[r²SCAN+rVV10] amorphous SiO2 with a surface OH density of 4.1 nm⁻², reaction O-H* + Zr(NMe2)4 → O-Zr(NMe2)3* + HNMe2 (first ligand exchange), calculated in a cell of 1.45 square nanometers (remark: one patch of a glass that a learned potential made): highest occupied level of the slab (before the step, relative to vacuum) = -8.14 eV, lowest unoccupied level of the slab (before the step, relative to vacuum) = -1.94 eV
[r²SCAN+rVV10] Si0.5Ge0.5(100)(2×1) with two F per dimer (one on each atom), etch step H(g) → H (on the site's neighbour Ge), with the surface's Ge-Ge parted (the first reaction of H• near the Si-Ge back bond of (*Ge)(*GeF)(*Si)SiF), near the site: one Ge that starts bonded to Si at 2.39, Ge at 2.44, Ge at 2.44 and Ge at 2.45 Å, 1.22 nm² cell (remark: its k-points omit Γ, so the gap may be too wide; one random arrangement of the alloy): highest occupied level of the slab (before the step, relative to vacuum) = -7.05 eV, lowest unoccupied level of the slab (before the step, relative to vacuum) = -5.64 eV
[r²SCAN+rVV10] hydroxylated α-Al2O3(0001), with 15.3 bridging OH per nm², reaction O-H* + NbF5 → O-NbF4* + HF (first ligand exchange), 1.37 nm² cell: highest occupied level of the slab (after the step, with any gaseous product gone, relative to vacuum) = -6.87 eV, lowest unoccupied level of the slab (after the step, with any gaseous product gone, relative to vacuum) = -2.68 eV, change in the cell's outward dipole (after the step, with any gaseous product gone, from the surface before the step) = -0.98 e Å
[r²SCAN+rVV10] β-Si3N4(0001) (NH2: 6.0/nm², NH: 6.0/nm²), reaction N-H* + Nb(OEt)5 → N-Nb(OEt)4* + EtOH (first ligand exchange), calculated in a cell of 1.50 square nanometers: highest occupied level of the slab (after the step, with any gaseous product gone, relative to vacuum) = -4.32 eV, lowest unoccupied level of the slab (after the step, with any gaseous product gone, relative to vacuum) = -1.49 eV, change in the cell's outward dipole (after the step, with any gaseous product gone, from the surface before the step) = -0.06 e Å